Computed values

Co1 Hf1 Mn1 [Imma, no. 74]
functional: DFT-r2SCAN
elastic modulus c11: 228 GPa
elastic modulus c12: 62.3 GPa
elastic modulus c13: 84.0 GPa
elastic modulus c22: 288 GPa
elastic modulus c23: 134 GPa
elastic modulus c33: 192 GPa

MnAl2I2Cl6 [C2/m]
functional: r2SCAN+U+rVV10
size of the Al NMR quadrupolar coupling C_Q: 6.67 MHz
frequency of the uppermost Al NQR line: 1.96 MHz
principal component of the electric field gradient at the iodine site: 42.8 ×10²¹ V/m²
EFG asymmetry parameter η at the I site: 0.40
size of the I NMR quadrupolar coupling C_Q: 712 MHz
frequency of the uppermost I NQR line: 207 MHz

Pd2 Sc1 Sn2 [Pmmn, no. 59]
functional: DFT-r2SCAN
unscreened intraband plasma energy: 3.86 eV
minimum unscreened ħω_p over polarizations: 2.27 eV
lowest bulk plasmon energy: 13.14 eV
solar absorptance of an opaque sample: 44 %
luminous transmittance of a 10 nm thick film: 24 %
spectral width of the indefinite-permittivity range: 0.00 eV

Br1 Pt1 [R-3m, no. 166]
functional: r2SCAN+rVV10
energy separation between the two highest valence bands: 0.85 eV

Fe1 Zn3 [Pm-3m, no. 221]
functional: r2SCAN + SOC
spin part of the magnetisation: 0.49 T

C1 Ca2 Ge2 Ir2 [C2/m, no. 12]
functional: DFT-r2SCAN
Im ε_inter at ħω = 3 eV: 12
Im ε_inter at ħω = 5 eV: 7.6

C18H16Cl2N4O2S2 [P-1, no. 2]
functional: r2SCAN+rVV10
m*_DOS (electrons): 4.4 m_0
effective density of states in the conduction band at room temperature: 2.3e+20 cm⁻³
energy separation to the next conduction band: 0.30 eV
effective hole mass: 7.5 m_0
density-of-states mass m_d* for holes: 8.4 m_0
300 K effective density of valence-band states N_V: 6.1e+20 cm⁻³

Ni1 Pd2 Pt2 [I4/mmm, no. 139]
functional: DFT-r2SCAN
mean atoms-in-molecules (AIM) basin volume for Ni: 9.6 Å3
mean atoms-in-molecules (AIM) basin volume for Pd: 14.6 Å3
mean atoms-in-molecules (AIM) basin volume for Pt: 16.3 Å3